Simulation summary

monoclinic C<sub>6</sub>H<sub>8</sub>MnO<sub>4</sub> (C2/c) by r²SCAN+rVV10 -> electrons per atom (filled shells, Mn 3d) 5.2, band centre from the valence band top (filled shells, Mn 3d) -1.72 eV, electrons per atom (filled shells, H 1s) 0.7, band centre from the valence band top (filled shells, H 1s) -5.27 eV, electrons per atom (filled shells, C 2p) 2.6, band centre from the valence band top (filled shells, C 2p) -5.64 eV
CaZn2GaAl (I-4m2) by r²SCAN -> electrons per atom (filled shells, Zn 3d) 9.9, band centre from the Fermi level (filled shells, Zn 3d) -7.57 eV, electrons per atom (filled shells, Ga 4s) 1.3, band centre from the Fermi level (filled shells, Ga 4s) -6.35 eV, electrons per atom (filled shells, Ga 4p) 3.0, band centre from the Fermi level (filled shells, Ga 4p) -3.02 eV
monoclinic YAcFe<sub>2</sub>O<sub>6</sub> (Cm) by r²SCAN+U -> electrons per atom (filled shells, Y 4d) 1.1, band centre from the valence band top (filled shells, Y 4d) -3.01 eV, electrons per atom (filled shells, Fe 3d) 5.7, band centre from the valence band top (filled shells, Fe 3d) -5.56 eV, electrons per atom (filled shells, Ac 6d) 1.1, band centre from the valence band top (filled shells, Ac 6d) -3.20 eV
orthorhombic Ca<sub>5</sub>Au<sub>6</sub> (Immm) by r²SCAN -> electrons per atom (filled shells, Au 5d) 9.9, band centre from the Fermi level (filled shells, Au 5d) -4.78 eV
La3BiO2 (I4/mmm) by r²SCAN -> electrons per atom (filled shells, La 5d) 1.7, band centre from the Fermi level (filled shells, La 5d) -3.25 eV, electrons per atom (filled shells, La 4f) 0.2, band centre from the Fermi level (filled shells, La 4f) -3.41 eV, electrons per atom (filled shells, Bi 6s) 1.6, band centre from the Fermi level (filled shells, Bi 6s) -11.25 eV
InOF-1 (C<sub>16</sub>H<sub>8</sub>In<sub>2</sub>O<sub>10</sub>) by r²SCAN+rVV10 -> electrons per atom (filled shells, In 5s) 0.5, band centre from the valence band top (filled shells, In 5s) -6.65 eV, electrons per atom (filled shells, In 5p) 0.8, band centre from the valence band top (filled shells, In 5p) -5.27 eV, electrons per atom (filled shells, H 1s) 0.6, band centre from the valence band top (filled shells, H 1s) -5.43 eV
hexagonal URh6Si4 (No. 187) by r²SCAN -> electrons per atom (filled shells, Si 3p) 2.6, band centre from the Fermi level (filled shells, Si 3p) -4.52 eV
trigonal KAgGeF<sub>6</sub> (P312) by r²SCAN -> electrons per atom (filled shells, K 3p) 6.0, band centre from the valence band top (filled shells, K 3p) -11.41 eV, electrons per atom (filled shells, Ag 4d) 10, band centre from the valence band top (filled shells, Ag 4d) -0.53 eV, electrons per atom (filled shells, Ge 4s) 0.5, band centre from the valence band top (filled shells, Ge 4s) -8.59 eV
monoclinic Ag<sub>2</sub>PbMgF<sub>6</sub> (P2<sub>1</sub>/c) by r²SCAN -> electrons per atom (filled shells, F 2p) 5.7, band centre from the valence band top (filled shells, F 2p) -3.49 eV
trigonal AgNiPuO<sub>6</sub> (P-31c) by r²SCAN+U -> electrons per atom (filled shells, Pu 5f) 4.7, band centre from the Fermi level (filled shells, Pu 5f) -2.45 eV, electrons per atom (filled shells, O 2p) 4.6, band centre from the Fermi level (filled shells, O 2p) -3.14 eV
orthorhombic Cu<sub>4</sub>AgZn<sub>2</sub> (Immm) by r²SCAN -> electrons per atom (filled shells, Cu 3d) 9.8, band centre from the Fermi level (filled shells, Cu 3d) -3.06 eV, electrons per atom (filled shells, Ag 4d) 9.9, band centre from the Fermi level (filled shells, Ag 4d) -5.15 eV, electrons per atom (filled shells, Zn 3d) 10, band centre from the Fermi level (filled shells, Zn 3d) -7.60 eV
Nb3Ir2Pd (P4/mmm) by r²SCAN -> electrons per atom (filled shells, Nb 4d) 4.2, band centre from the Fermi level (filled shells, Nb 4d) -2.54 eV, electrons per atom (filled shells, Ir 5d) 7.8, band centre from the Fermi level (filled shells, Ir 5d) -3.28 eV, electrons per atom (filled shells, Pd 4d) 9.2, band centre from the Fermi level (filled shells, Pd 4d) -3.68 eV
tetragonal HfNb<sub>2</sub>Mo<sub>3</sub> (P4/mmm) by r²SCAN -> electrons per atom (filled shells, Hf 5d) 3.0, band centre from the Fermi level (filled shells, Hf 5d) -1.71 eV, electrons per atom (filled shells, Nb 4d) 4.2, band centre from the Fermi level (filled shells, Nb 4d) -2.03 eV, electrons per atom (filled shells, Mo 4d) 5.3, band centre from the Fermi level (filled shells, Mo 4d) -1.81 eV
Rb4LiAg3F12 (Im-3m) by r²SCAN -> electrons per atom (filled shells, Rb 4p) 6.0, band centre from the valence band top (filled shells, Rb 4p) -8.83 eV, electrons per atom (filled shells, Ag 4d) 9.2, band centre from the valence band top (filled shells, Ag 4d) -3.45 eV, electrons per atom (filled shells, F 2p) 5.7, band centre from the valence band top (filled shells, F 2p) -3.31 eV
Ni14ZnGa (Amm2) by r²SCAN -> electrons per atom (filled shells, Ga 4p) 2.9, band centre from the Fermi level (filled shells, Ga 4p) -4.65 eV
orthorhombic Pt<sub>5</sub>Cu<sub>2</sub>Al (Pbam) by r²SCAN -> electrons per atom (filled shells, Pt 5d) 9.1, band centre from the Fermi level (filled shells, Pt 5d) -3.36 eV, electrons per atom (filled shells, Cu 3d) 9.7, band centre from the Fermi level (filled shells, Cu 3d) -2.50 eV, electrons per atom (filled shells, Al 3p) 2.2, band centre from the Fermi level (filled shells, Al 3p) -4.81 eV